a Ga (010) coating on C-terminated tungsten carbide-type WC (0001) was studied in r2SCAN+rVV10, where its ideal work of separation equals 3.60 J m-2 and its equilibrium interface separation d$_{eq}$ equals 1.20 Å.